Relaxed structures from a DFT study of these cases:
- H2 adsorbed on amorphous HfO2 with 6.7 OH per nm², carrying the product of Mo(C6H6)2 → Mo(C6H6)* + C6H6
- the reaction Mo(C6H6)* + H2 → Mo(H2)* + C6H6 (with the co-reactant's H-H bond parted) on amorphous HfO2 with 6.7 OH per nm², carrying the product of Mo(C6H6)2 → Mo(C6H6)* + C6H6
- the reaction Mo(C6H6)* + H2 → MoH(C6H6·H)* on amorphous HfO2 with 6.7 OH per nm², carrying the product of Mo(C6H6)2 → Mo(C6H6)* + C6H6

They can include metastable forms and reference structures, such as a clean host or a free molecule. Learned potentials proposed many of the starting structures, and made any amorphous part.

A slab (C6H20Hf28MoO63), relaxed in r2SCAN+rVV10 with the first 49 atoms held:
118
Lattice="11.0452 0 0 -0.3012 10.8186 0 0 0 30" pbc="T T F"
H 3.936 6.808 6
O 4.146 7.474 6.655
H 0.503 1.544 7.021
H 2.618 3.776 7.006
O 1.034 0.885 7.479
O 1.971 3.436 7.627
H 6.892 8.544 7.691
O 1.544 9.102 7.87
O 9.528 8.735 8.066
Hf 3.057 7.979 8.209
H 4.377 10.627 8.22
O 2.018 6.307 8.3
O 4.565 9.685 8.312
O 6.901 8.256 8.61
Hf -0.088 9.996 8.558
O 10.165 4.413 8.75
Hf 2.333 1.742 8.914
O 4.261 1.958 8.916
Hf 1.026 4.792 8.981
H 6.879 6.044 8.958
O 9.872 0.572 9.287
O 6.962 5.309 9.578
O 7.57 2.533 9.751
Hf 8.725 8.243 9.782
O 1.72 0.124 9.932
Hf 5.617 9.168 10.042
O 1.548 3.061 10.13
Hf 8.717 4.309 10.109
O 3.958 7.954 10.117
Hf 5.618 2.347 10.356
O 9.403 6.454 10.39
O 10.53 9.066 10.431
O 5.564 0.263 10.567
Hf 8.797 1.012 10.78
O 7.66 9.826 10.836
O 0.983 5.385 10.872
O 5.046 4.194 10.951
O 6.887 7.56 10.973
O 9.74 2.813 11.216
Hf 6.206 5.764 11.69
O 1.466 8.172 11.661
Hf 0.732 10.249 11.7
Hf -0.152 6.857 11.828
Hf 0.517 3.438 11.92
O 7.726 4.499 11.956
O 4.279 2.08 12.061
O 6.846 1.814 12.203
Hf 3.387 7.977 12.179
O 5.192 9.052 12.168
O 9.946 0.164 12.267
O 0.97 1.474 12.336
O 4.173 6.115 12.326
O 2.796 10.178 12.545
Hf 5.153 0.301 12.637
O 10.296 5.037 12.59
Hf 4.023 4.008 12.771
O 9.405 8.095 12.807
Hf 7.382 8.689 12.752
O 2.086 3.853 13.155
O 6.757 6.87 13.455
O 6.692 10.449 13.501
Hf 7.474 3.121 13.607
O 5.777 4.263 13.607
O 0.447 9.908 13.728
O 0.41 6.863 13.907
Hf 10.777 1.061 13.988
O -0.078 3.155 14.223
O 3.029 8.117 14.245
O 8.851 1.727 14.284
O 4.424 0.167 14.526
Hf 10.258 5.152 14.574
O 8.294 4.714 14.803
H 5.742 4.994 14.847
Hf 10.175 8.596 14.755
Hf 2.251 10.088 14.758
O 7.912 8.728 14.882
O 3.21 5.2 14.961
O 1.557 1.231 15.062
O 6.541 1.866 15.062
Hf 7.893 0.13 15.159
Hf 1.862 3.315 15.155
O 3.898 2.872 15.278
Hf 7.486 6.639 15.358
Hf 1.956 6.804 15.387
O 9.609 10.507 15.388
O 9.511 6.832 15.619
O 0.772 5.046 15.816
O 5.832 5.437 15.775
O 0.995 8.621 15.851
Hf 4.922 1.334 16.096
Hf 4.196 4.684 16.737
O 3.089 10.711 16.678
O 6.238 10.771 16.74
O 2.383 3.613 17.235
O 3.011 6.466 17.162
O 7.033 7.329 17.243
H 6.028 9.963 17.274
H 7.628 8.033 17.526
H 2.576 10.634 17.487
O 5.075 2.847 17.566
H 1.708 4.177 17.63
H 3.374 7.088 17.86
H 5.714 2.984 18.27
O 5.163 5.456 18.41
H 4.565 10.539 18.652
Mo 5.509 7.612 18.826
H 2.767 8.875 19.171
H 4.817 5.213 19.276
C 4.792 9.687 19.282
C 3.761 8.756 19.595
H 6.875 10.256 19.585
C 6.098 9.537 19.823
C 4.027 7.676 20.482
H 3.247 6.956 20.71
C 6.369 8.428 20.668
C 5.334 7.51 21.01
H 7.378 8.248 21.021
H 5.563 6.652 21.632

A slab (C6H20Hf28MoO63), relaxed in r2SCAN+rVV10 with the first 49 atoms held:
118
Lattice="11.0452 0 0 -0.3012 10.8186 0 0 0 30" pbc="T T F"
H 3.936 6.808 6
O 4.146 7.474 6.655
H 0.503 1.544 7.021
H 2.618 3.776 7.006
O 1.034 0.885 7.479
O 1.971 3.436 7.627
H 6.892 8.544 7.691
O 1.544 9.102 7.87
O 9.528 8.735 8.066
Hf 3.057 7.979 8.209
H 4.377 10.627 8.22
O 2.018 6.307 8.3
O 4.565 9.685 8.312
O 6.901 8.256 8.61
Hf -0.088 9.996 8.558
O 10.165 4.413 8.75
Hf 2.333 1.742 8.914
O 4.261 1.958 8.916
Hf 1.026 4.792 8.981
H 6.879 6.044 8.958
O 9.872 0.572 9.287
O 6.962 5.309 9.578
O 7.57 2.533 9.751
Hf 8.725 8.243 9.782
O 1.72 0.124 9.932
Hf 5.617 9.168 10.042
O 1.548 3.061 10.13
Hf 8.717 4.309 10.109
O 3.958 7.954 10.117
Hf 5.618 2.347 10.356
O 9.403 6.454 10.39
O 10.53 9.066 10.431
O 5.564 0.263 10.567
Hf 8.797 1.012 10.78
O 7.66 9.826 10.836
O 0.983 5.385 10.872
O 5.046 4.194 10.951
O 6.887 7.56 10.973
O 9.74 2.813 11.216
Hf 6.206 5.764 11.69
O 1.466 8.172 11.661
Hf 0.732 10.249 11.7
Hf -0.152 6.857 11.828
Hf 0.517 3.438 11.92
O 7.726 4.499 11.956
O 4.279 2.08 12.061
O 6.846 1.814 12.203
Hf 3.387 7.977 12.179
O 5.192 9.052 12.168
O 9.958 0.163 12.26
O 0.98 1.475 12.337
O 4.178 6.11 12.338
Hf 5.16 0.304 12.638
O 10.292 5.036 12.578
O 2.799 10.176 12.552
Hf 4.034 4.006 12.785
O 9.398 8.101 12.796
Hf 7.368 8.666 12.769
O 2.093 3.853 13.149
O 6.748 6.846 13.487
O 6.693 10.447 13.501
Hf 7.484 3.124 13.608
O 5.767 4.216 13.677
O 0.455 9.909 13.724
O 0.412 6.866 13.884
Hf 10.776 1.057 13.978
O -0.085 3.15 14.204
O 3.039 8.115 14.24
O 8.852 1.719 14.267
O 4.43 0.17 14.53
Hf 10.227 5.153 14.555
Hf 10.163 8.614 14.737
O 8.289 4.708 14.759
Hf 2.257 10.095 14.752
O 7.923 8.751 14.886
H 5.874 4.751 15.026
O 3.199 5.182 14.979
O 1.554 1.215 15.068
O 6.561 1.86 15.108
Hf 1.83 3.305 15.138
Hf 7.906 0.128 15.154
O 3.859 2.842 15.31
Hf 1.929 6.806 15.339
Hf 7.483 6.667 15.44
O 9.623 10.52 15.388
O 9.508 6.86 15.565
O 0.758 5.051 15.787
O 0.997 8.612 15.842
O 5.877 5.247 15.938
Hf 4.934 1.333 16.117
O 3.127 10.662 16.706
O 6.255 10.731 16.748
Hf 4.109 4.602 16.76
H 5.421 7.535 16.87
O 6.378 7.506 17.008
O 3.056 6.514 17.084
H 6.162 9.844 17.129
O 2.294 3.558 17.238
H 9.876 5.298 17.203
H 8.623 3.137 17.425
H 2.541 10.691 17.467
O 5.044 2.802 17.604
H 1.6 4.082 17.655
C 9.151 5.168 17.992
H 3.124 6.861 17.977
H 5.853 3.144 18.061
C 8.446 3.948 18.126
Mo 6.901 5.527 18.071
O 4.739 5.383 18.601
H 9.29 7.246 18.603
C 8.831 6.284 18.807
C 7.572 3.757 19.247
H 4.752 4.835 19.391
H 7.161 2.777 19.472
C 7.939 6.128 19.916
C 7.377 4.847 20.14
H 7.731 6.948 20.59
H 6.63 4.745 20.925

A slab (H16Hf28MoO63), relaxed in r2SCAN+rVV10 with the first 49 atoms held:
108
Lattice="11.0452 0 0 -0.3012 10.8186 0 0 0 30" pbc="T T F"
H 3.936 6.808 6
O 4.146 7.474 6.655
H 0.503 1.544 7.021
H 2.618 3.776 7.006
O 1.034 0.885 7.479
O 1.971 3.436 7.627
H 6.892 8.544 7.691
O 1.544 9.102 7.87
O 9.528 8.735 8.066
Hf 3.057 7.979 8.209
H 4.377 10.627 8.22
O 2.018 6.307 8.3
O 4.565 9.685 8.312
O 6.901 8.256 8.61
Hf -0.088 9.996 8.558
O 10.165 4.413 8.75
Hf 2.333 1.742 8.914
O 4.261 1.958 8.916
Hf 1.026 4.792 8.981
H 6.879 6.044 8.958
O 9.872 0.572 9.287
O 6.962 5.309 9.578
O 7.57 2.533 9.751
Hf 8.725 8.243 9.782
O 1.72 0.124 9.932
Hf 5.617 9.168 10.042
O 1.548 3.061 10.13
Hf 8.717 4.309 10.109
O 3.958 7.954 10.117
Hf 5.618 2.347 10.356
O 9.403 6.454 10.39
O 10.53 9.066 10.431
O 5.564 0.263 10.567
Hf 8.797 1.012 10.78
O 7.66 9.826 10.836
O 0.983 5.385 10.872
O 5.046 4.194 10.951
O 6.887 7.56 10.973
O 9.74 2.813 11.216
Hf 6.206 5.764 11.69
O 1.466 8.172 11.661
Hf 0.732 10.249 11.7
Hf -0.152 6.857 11.828
Hf 0.517 3.438 11.92
O 7.726 4.499 11.956
O 4.279 2.08 12.061
O 6.846 1.814 12.203
Hf 3.387 7.977 12.179
O 5.192 9.052 12.168
O 9.977 0.176 12.252
O 0.999 1.488 12.344
O 4.175 6.104 12.355
O 2.797 10.165 12.548
Hf 5.178 0.294 12.641
O 10.304 5.044 12.603
Hf 4.011 3.979 12.779
O 9.424 8.114 12.783
Hf 7.393 8.669 12.753
O 2.092 3.919 13.156
O 6.837 6.818 13.384
O 6.699 10.445 13.497
Hf 7.549 3.09 13.618
O 5.786 4.287 13.684
O 0.454 9.912 13.733
O 0.404 6.888 13.916
Hf 10.798 1.055 13.992
O -0.064 3.153 14.225
O 8.869 1.694 14.263
O 3.058 8.113 14.263
O 4.432 0.139 14.521
H 5.783 4.718 14.625
Hf 10.213 5.173 14.591
O 8.302 4.645 14.783
Hf 10.141 8.591 14.753
O 7.976 8.778 14.847
Hf 2.242 10.106 14.771
O 6.557 1.866 15.038
O 3.222 5.253 15.04
H 4.693 7.974 15.02
O 1.578 1.234 15.071
Hf 7.912 0.093 15.165
O 3.901 2.88 15.19
Hf 1.853 3.324 15.158
Hf 7.353 6.67 15.393
Hf 1.908 6.816 15.383
O 9.64 10.528 15.409
O 5.518 7.802 15.518
O 9.455 6.843 15.6
O 0.755 5.062 15.82
O 1.015 8.632 15.867
O 5.987 5.208 16.007
Hf 4.933 1.345 16.06
Hf 4.218 4.653 16.744
O 3.12 10.72 16.691
O 6.23 10.794 16.742
O 2.35 3.566 17.222
O 3.015 6.588 17.202
H 6.002 9.958 17.204
Mo 5.568 7.038 17.347
H 7.289 6.888 17.538
H 2.59 10.711 17.492
O 5.022 2.789 17.573
H 1.659 4.105 17.621
H 2.883 7.101 18.004
H 5.151 8.552 18.179
H 5.624 2.955 18.302
O 5.069 5.363 18.598
H 4.454 5.606 19.297

A slab (H16Hf28MoO63), relaxed in r2SCAN+rVV10 with the first 49 atoms held:
108
Lattice="11.0452 0 0 -0.3012 10.8186 0 0 0 30" pbc="T T F"
H 3.936 6.808 6
O 4.146 7.474 6.655
H 0.503 1.544 7.021
H 2.618 3.776 7.006
O 1.034 0.885 7.479
O 1.971 3.436 7.627
H 6.892 8.544 7.691
O 1.544 9.102 7.87
O 9.528 8.735 8.066
Hf 3.057 7.979 8.209
H 4.377 10.627 8.22
O 2.018 6.307 8.3
O 4.565 9.685 8.312
O 6.901 8.256 8.61
Hf -0.088 9.996 8.558
O 10.165 4.413 8.75
Hf 2.333 1.742 8.914
O 4.261 1.958 8.916
Hf 1.026 4.792 8.981
H 6.879 6.044 8.958
O 9.872 0.572 9.287
O 6.962 5.309 9.578
O 7.57 2.533 9.751
Hf 8.725 8.243 9.782
O 1.72 0.124 9.932
Hf 5.617 9.168 10.042
O 1.548 3.061 10.13
Hf 8.717 4.309 10.109
O 3.958 7.954 10.117
Hf 5.618 2.347 10.356
O 9.403 6.454 10.39
O 10.53 9.066 10.431
O 5.564 0.263 10.567
Hf 8.797 1.012 10.78
O 7.66 9.826 10.836
O 0.983 5.385 10.872
O 5.046 4.194 10.951
O 6.887 7.56 10.973
O 9.74 2.813 11.216
Hf 6.206 5.764 11.69
O 1.466 8.172 11.661
Hf 0.732 10.249 11.7
Hf -0.152 6.857 11.828
Hf 0.517 3.438 11.92
O 7.726 4.499 11.956
O 4.279 2.08 12.061
O 6.846 1.814 12.203
Hf 3.387 7.977 12.179
O 5.192 9.052 12.168
O 9.97 0.174 12.257
O 0.994 1.486 12.341
O 4.182 6.103 12.357
O 2.799 10.16 12.544
Hf 5.177 0.293 12.639
O 10.305 5.043 12.606
Hf 7.4 8.684 12.749
Hf 4.009 3.982 12.775
O 9.428 8.107 12.775
O 2.094 3.908 13.156
O 6.838 6.825 13.389
O 6.701 10.451 13.494
Hf 7.542 3.086 13.624
O 5.778 4.282 13.693
O 0.456 9.908 13.732
O 0.401 6.882 13.926
Hf 10.802 1.056 13.997
O -0.064 3.153 14.231
O 8.869 1.697 14.269
O 3.05 8.098 14.252
O 4.418 0.165 14.509
H 5.762 4.735 14.625
Hf 10.211 5.171 14.594
O 8.285 4.66 14.779
Hf 10.154 8.591 14.753
O 8.014 8.789 14.827
Hf 2.245 10.098 14.772
H 4.796 7.978 14.902
O 6.559 1.864 15.049
O 3.217 5.227 15.049
O 1.586 1.23 15.062
Hf 7.917 0.089 15.167
O 3.903 2.87 15.239
Hf 1.858 3.327 15.169
Hf 7.344 6.69 15.37
Hf 1.918 6.805 15.39
O 9.651 10.534 15.415
O 5.597 8.012 15.453
O 9.436 6.839 15.605
O 0.748 5.06 15.828
O 1.019 8.626 15.868
O 5.946 5.289 15.984
Hf 4.934 1.325 16.068
O 3.141 10.688 16.683
O 6.243 10.786 16.749
Hf 4.206 4.628 16.792
O 2.345 3.544 17.235
O 3.003 6.551 17.217
H 5.99 9.928 17.156
Mo 5.363 7.076 17.265
H 7.129 7.309 17.368
H 2.731 10.497 17.529
O 5.073 2.783 17.596
H 1.664 4.061 17.677
H 2.816 6.881 18.102
H 4.906 8.536 18.167
H 5.743 2.822 18.28
O 4.857 5.472 18.636
H 5.466 5.131 19.292

A slab (H16Hf28MoO63, net moment 2 μB), relaxed in r2SCAN+rVV10 with the first 49 atoms held:
108
Lattice="11.0452 0 0 -0.3012 10.8186 0 0 0 30" pbc="T T F"
H 3.936 6.808 6
O 4.146 7.474 6.655
H 0.503 1.544 7.021
H 2.618 3.776 7.006
O 1.034 0.885 7.479
O 1.971 3.436 7.627
H 6.892 8.544 7.691
O 1.544 9.102 7.87
O 9.528 8.735 8.066
Hf 3.057 7.979 8.209
H 4.377 10.627 8.22
O 2.018 6.307 8.3
O 4.565 9.685 8.312
O 6.901 8.256 8.61
Hf -0.088 9.996 8.558
O 10.165 4.413 8.75
Hf 2.333 1.742 8.914
O 4.261 1.958 8.916
Hf 1.026 4.792 8.981
H 6.879 6.044 8.958
O 9.872 0.572 9.287
O 6.962 5.309 9.578
O 7.57 2.533 9.751
Hf 8.725 8.243 9.782
O 1.72 0.124 9.932
Hf 5.617 9.168 10.042
O 1.548 3.061 10.13
Hf 8.717 4.309 10.109
O 3.958 7.954 10.117
Hf 5.618 2.347 10.356
O 9.403 6.454 10.39
O 10.53 9.066 10.431
O 5.564 0.263 10.567
Hf 8.797 1.012 10.78
O 7.66 9.826 10.836
O 0.983 5.385 10.872
O 5.046 4.194 10.951
O 6.887 7.56 10.973
O 9.74 2.813 11.216
Hf 6.206 5.764 11.69
O 1.466 8.172 11.661
Hf 0.732 10.249 11.7
Hf -0.152 6.857 11.828
Hf 0.517 3.438 11.92
O 7.726 4.499 11.956
O 4.279 2.08 12.061
O 6.846 1.814 12.203
Hf 3.387 7.977 12.179
O 5.192 9.052 12.168
O 9.971 0.175 12.257
O 0.996 1.487 12.342
O 4.18 6.102 12.357
O 2.799 10.161 12.544
Hf 5.174 0.292 12.641
O 10.305 5.041 12.603
Hf 7.399 8.687 12.748
Hf 4.01 3.979 12.779
O 9.425 8.106 12.773
O 2.093 3.915 13.157
O 6.818 6.836 13.4
O 6.703 10.453 13.49
Hf 7.54 3.083 13.624
O 5.779 4.286 13.694
O 0.456 9.908 13.731
O 0.396 6.882 13.921
Hf 10.803 1.056 13.998
O -0.062 3.154 14.232
O 3.051 8.097 14.249
O 8.871 1.699 14.27
O 4.423 0.152 14.513
H 5.767 4.74 14.627
Hf 10.213 5.169 14.591
O 8.284 4.667 14.77
Hf 10.153 8.591 14.751
O 8.013 8.788 14.823
Hf 2.247 10.097 14.773
O 6.559 1.862 15.044
H 4.827 7.966 14.966
O 1.585 1.228 15.066
O 3.219 5.224 15.062
Hf 7.917 0.088 15.165
O 3.902 2.861 15.221
Hf 1.862 3.326 15.17
Hf 7.348 6.682 15.368
Hf 1.918 6.806 15.379
O 9.651 10.532 15.414
O 5.611 8.04 15.536
O 9.434 6.836 15.601
O 0.749 5.064 15.826
O 1.015 8.623 15.865
O 5.957 5.29 15.987
Hf 4.936 1.325 16.069
O 3.138 10.687 16.685
O 6.243 10.782 16.745
Hf 4.214 4.622 16.795
H 5.994 9.918 17.132
O 2.339 3.559 17.24
O 3.016 6.615 17.198
Mo 5.361 7.034 17.337
H 7.148 7.315 17.348
H 2.689 10.556 17.523
O 5.058 2.771 17.584
H 1.649 4.089 17.653
H 2.823 7.052 18.034
H 5.638 2.899 18.337
H 4.886 8.396 18.361
O 4.91 5.364 18.657
H 4.59 5.43 19.558

A slab (C6H22Hf28MoO63), relaxed in r2SCAN+rVV10 with the first 49 atoms held:
120
Lattice="11.0452 0 0 -0.3012 10.8186 0 0 0 30" pbc="T T F"
H 3.936 6.808 6
O 4.146 7.474 6.655
H 0.503 1.544 7.021
H 2.618 3.776 7.006
O 1.034 0.885 7.479
O 1.971 3.436 7.627
H 6.892 8.544 7.691
O 1.544 9.102 7.87
O 9.528 8.735 8.066
Hf 3.057 7.979 8.209
H 4.377 10.627 8.22
O 2.018 6.307 8.3
O 4.565 9.685 8.312
O 6.901 8.256 8.61
Hf -0.088 9.996 8.558
O 10.165 4.413 8.75
Hf 2.333 1.742 8.914
O 4.261 1.958 8.916
Hf 1.026 4.792 8.981
H 6.879 6.044 8.958
O 9.872 0.572 9.287
O 6.962 5.309 9.578
O 7.57 2.533 9.751
Hf 8.725 8.243 9.782
O 1.72 0.124 9.932
Hf 5.617 9.168 10.042
O 1.548 3.061 10.13
Hf 8.717 4.309 10.109
O 3.958 7.954 10.117
Hf 5.618 2.347 10.356
O 9.403 6.454 10.39
O 10.53 9.066 10.431
O 5.564 0.263 10.567
Hf 8.797 1.012 10.78
O 7.66 9.826 10.836
O 0.983 5.385 10.872
O 5.046 4.194 10.951
O 6.887 7.56 10.973
O 9.74 2.813 11.216
Hf 6.206 5.764 11.69
O 1.466 8.172 11.661
Hf 0.732 10.249 11.7
Hf -0.152 6.857 11.828
Hf 0.517 3.438 11.92
O 7.726 4.499 11.956
O 4.279 2.08 12.061
O 6.846 1.814 12.203
Hf 3.387 7.977 12.179
O 5.192 9.052 12.168
O 9.972 0.183 12.249
O 4.167 6.108 12.344
O 0.991 1.501 12.353
O 2.788 10.194 12.533
Hf 5.162 0.293 12.639
O 10.309 5.037 12.597
Hf 4.018 3.982 12.733
O 9.389 8.097 12.791
Hf 7.374 8.673 12.762
O 2.09 3.948 13.214
O 6.746 6.848 13.457
O 6.707 10.45 13.492
Hf 7.458 3.126 13.623
O 5.731 4.242 13.628
O 0.43 9.915 13.715
O 0.387 6.885 13.921
Hf 10.777 1.073 13.989
O 2.957 8.113 14.191
O 8.845 1.735 14.259
O -0.069 3.166 14.267
O 4.428 0.093 14.527
Hf 10.251 5.178 14.587
Hf 2.216 10.097 14.747
O 8.287 4.731 14.752
Hf 10.148 8.591 14.751
O 7.915 8.73 14.893
H 5.72 4.907 14.956
O 1.55 1.218 15.08
O 6.539 1.839 15.085
Hf 7.894 0.129 15.16
Hf 1.848 3.348 15.216
O 3.873 2.799 15.329
O 3.173 5.191 15.303
Hf 7.42 6.634 15.383
Hf 1.963 6.85 15.412
O 9.609 10.521 15.38
O 9.461 6.84 15.625
O 0.735 5.083 15.878
O 5.937 5.194 15.916
O 0.934 8.652 15.853
H 5.709 7.844 16.039
Hf 4.915 1.261 16.092
O 6.175 10.634 16.684
O 3.062 10.659 16.717
H 10.144 2.593 16.764
Hf 4.242 4.44 16.899
H 5.909 9.72 16.919
O 3.195 7.426 16.981
O 2.322 3.448 17.313
H 2.723 0.028 17.411
H 3.066 8.299 17.368
O 7.277 6.696 17.544
Mo 5.232 6.817 17.501
C 9.438 2.575 17.588
H 9.125 4.709 17.583
O 5.179 2.659 17.669
H 9.567 0.446 17.829
H 1.66 3.919 17.83
C 8.869 3.761 18.041
H 7.726 7.383 18.048
C 9.1 1.361 18.179
H 5.952 2.68 18.249
O 4.125 5.479 18.695
H 4.929 7.938 18.775
C 7.965 3.733 19.097
C 8.188 1.332 19.231
H 3.466 5.846 19.29
H 7.518 4.657 19.446
H 7.914 0.388 19.686
C 7.628 2.518 19.695
H 6.929 2.499 20.524

A slab (C6H22Hf28MoO63, net moment 2 μB), relaxed in r2SCAN+rVV10 with the first 49 atoms held:
120
Lattice="11.0452 0 0 -0.3012 10.8186 0 0 0 30" pbc="T T F"
H 3.936 6.808 6
O 4.146 7.474 6.655
H 0.503 1.544 7.021
H 2.618 3.776 7.006
O 1.034 0.885 7.479
O 1.971 3.436 7.627
H 6.892 8.544 7.691
O 1.544 9.102 7.87
O 9.528 8.735 8.066
Hf 3.057 7.979 8.209
H 4.377 10.627 8.22
O 2.018 6.307 8.3
O 4.565 9.685 8.312
O 6.901 8.256 8.61
Hf -0.088 9.996 8.558
O 10.165 4.413 8.75
Hf 2.333 1.742 8.914
O 4.261 1.958 8.916
Hf 1.026 4.792 8.981
H 6.879 6.044 8.958
O 9.872 0.572 9.287
O 6.962 5.309 9.578
O 7.57 2.533 9.751
Hf 8.725 8.243 9.782
O 1.72 0.124 9.932
Hf 5.617 9.168 10.042
O 1.548 3.061 10.13
Hf 8.717 4.309 10.109
O 3.958 7.954 10.117
Hf 5.618 2.347 10.356
O 9.403 6.454 10.39
O 10.53 9.066 10.431
O 5.564 0.263 10.567
Hf 8.797 1.012 10.78
O 7.66 9.826 10.836
O 0.983 5.385 10.872
O 5.046 4.194 10.951
O 6.887 7.56 10.973
O 9.74 2.813 11.216
Hf 6.206 5.764 11.69
O 1.466 8.172 11.661
Hf 0.732 10.249 11.7
Hf -0.152 6.857 11.828
Hf 0.517 3.438 11.92
O 7.726 4.499 11.956
O 4.279 2.08 12.061
O 6.846 1.814 12.203
Hf 3.387 7.977 12.179
O 5.192 9.052 12.168
O 9.973 0.183 12.248
O 4.164 6.105 12.343
O 0.994 1.502 12.351
O 2.79 10.183 12.534
Hf 5.167 0.291 12.641
O 10.303 5.033 12.591
Hf 4.015 3.985 12.719
O 9.392 8.097 12.777
Hf 7.374 8.669 12.761
O 2.095 3.944 13.23
O 6.746 6.847 13.452
O 6.702 10.445 13.498
Hf 7.449 3.123 13.631
O 5.712 4.23 13.647
O 0.433 9.916 13.714
O 0.379 6.877 13.912
Hf 10.774 1.073 13.987
O 2.958 8.099 14.206
O 8.839 1.734 14.258
O -0.075 3.162 14.252
O 4.42 0.094 14.524
Hf 10.228 5.168 14.579
Hf 10.145 8.594 14.74
O 8.269 4.719 14.773
Hf 2.215 10.08 14.75
O 7.946 8.74 14.873
H 5.687 4.909 14.957
O 1.54 1.223 15.086
O 6.529 1.835 15.081
Hf 7.9 0.125 15.162
Hf 1.836 3.336 15.22
O 3.173 5.196 15.343
O 3.854 2.785 15.402
Hf 7.426 6.656 15.403
Hf 1.926 6.831 15.406
O 9.617 10.528 15.382
O 9.475 6.841 15.615
O 0.928 8.65 15.848
O 0.716 5.063 15.865
O 5.866 5.24 15.914
H 5.825 8.015 15.928
Hf 4.925 1.222 16.104
O 3.054 10.648 16.71
O 6.192 10.634 16.692
H 10.167 2.511 16.774
Hf 4.221 4.393 16.922
H 5.94 9.71 16.936
O 3.036 7.299 17.083
O 2.294 3.5 17.343
Mo 5.194 6.994 17.259
H 2.426 10.802 17.422
H 9.093 4.632 17.522
O 7.293 6.661 17.518
C 9.454 2.505 17.593
H 2.847 8.118 17.552
O 5.166 2.623 17.677
H 1.63 4.035 17.79
H 9.619 0.386 17.894
C 8.859 3.692 18.007
H 7.754 7.292 18.074
C 9.138 1.303 18.219
H 5.925 2.666 18.275
H 5.031 8.177 18.538
O 4.479 5.384 18.673
C 7.947 3.679 19.057
C 8.223 1.288 19.268
H 7.473 4.605 19.362
H 4.23 5.479 19.591
C 7.636 2.476 19.692
H 7.966 0.353 19.75
H 6.934 2.467 20.52
